1. SbTe5 in P2/m: DFT (PBEsol) D(E) averaged from about 0.4 eV below to about 0.4 eV above EF 0.482 states/eV per atom
2. PtNiGeSi in Pmn2_1: MACE-MPA-0 (machine-learned potential) bulk elastic modulus 145 GPa
3. VMo in Pm-3m: DFT (PBEsol) elastic stiffness coefficient c44 53.95 GPa, intraband plasma frequency ωp (isotropic average) 8.017 eV, direction-averaged ρλ 5.980 10⁻¹⁶ Ω m², Hill-averaged Poisson ratio 0.358, polycrystalline longitudinal sound velocity 6.299 km s⁻¹, isotropic aggregate VS 2.964 km s⁻¹
4. dolomite-type CdMgC2O6 in R-3: MACE-MPA-0+D3(BJ) (machine-learned potential) ΔEf -1.91 eV/atom
5. YAgS2 in P-3m1: r2SCAN meta-GGA ΔEf -1.55 eV/atom
6. Mg2Cd3Se3Te2 in R3m, -3.6% [0001] uniaxial strain, lateral dimensions fixed: HSE06 hybrid DFT theoretical minimum direct band gap 1.358 eV, E_strained − E_unstrained 9.337 meV per atom, uniaxial stress (tension positive) -2.741 GPa
7. Ga2AlAsSb2 in Imm2: r2SCAN meta-GGA mh* (harmonic average over directions) 0.135 mₑ
8. ScIn2N3 in Cmc2_1: PET-OMAD-S+D3(BJ) (machine-learned potential) atomic volume 14.7 Å3/atom
9. ScAu2Al in Fm-3m: r2SCAN meta-GGA ΔEf -0.75 eV/atom
10. Hf2ZrN4 in C2/m: r2SCAN meta-GGA crystallographic density Dx 8.988 g/cm^3, mean distance to the closest neighbouring atom 2.160 Å, lattice constant a 10.66 Å, b-axis length 3.218 Å, c 5.629 Å, lattice parameter β (conventional cell) 105.3 °
11. CdNiC2O6 in R-3: HSE06 hybrid DFT lattice constant a 4.760 Å, c 15.69 Å, crystallographic density Dx 4.711 g/cm^3, mean distance to the closest neighbouring atom 1.463 Å, d_min(C–first shell) 1.279 Å, longest C bond length in the first coordination shell 1.279 Å
12. ordered Hg0.5Zn0.5Se in P3m1: DFT (PBEsol) bulk elastic modulus 56 GPa